ZnV2O4 (space group I41/amd) by SOGGA → magnetic moment 0.0 μB/atom
C16H10ZnN4O2 (space group P-1) by HSE06+D3(BJ) (remark: doubtful) → electron effective mass 5.18 m_e
V2Pd3Au3 (space group Fmmm) by optB88-vdW (remark: doubtful: it includes the strain energy of another functional's geometry) → formation energy -0.1 eV/atom
BaRuSbO6 (space group P312, trigonal) by LDA → calculated band gap 0.0 eV
Sr2Ti2P2OF2 (space group I4/mmm, tetragonal) by GGA-PBEsol → elastic constant C33 103.5 GPa, elastic constant C44 44.70 GPa, Poisson's ratio (Hill average) 0.264, longitudinal speed of sound in a polycrystal 5.962 km/s, transverse speed of sound in a polycrystal 3.377 km/s, elastic Debye temperature 438.6 K
ZrV2Se4Te2 (space group P3m1, trigonal), ferromagnetic order by LDA → density of states within about 0.4 eV of the Fermi level 0.743 states/eV per atom, spin polarisation near the Fermi level 38.62 %, largest spin moment on one atom 1.144 μB
IrRhNi4Al6 (space group I4mm, tetragonal) by r²SCAN → volume 12 Å³/atom
AsSe2 (space group R-3m, rhombohedral) by r2SCAN+D3(BJ) → formation energy 0.0 eV/atom